Simulation summary

[HSE06] monoclinic HfO2, Hf vacancy adjacent to the H interstitial (remark: the host may rearrange around v_Hf–H_i(0); the host may rearrange around v_Hf(0)): pairing energy (neutral defects, energy cost of separating the pair) = 5.16 eV